Fe5Co4Ge [C2/m], (510) surface by r2SCAN -> surface energy σ 2.40 J m-2
(100)-oriented O8 Si2 V3 surface [P21/c, #14] by r2SCAN -> surface energy σ 0.87 J m-2
(061)-oriented Al5 Hf2 Ni3 surface [Cmc21, #36], without spin polarization by r2SCAN -> surface energy σ 2.09 J m-2
Ti3Pt [Pm-3n], (210) surface by r2SCAN -> surface energy σ 2.23 J m-2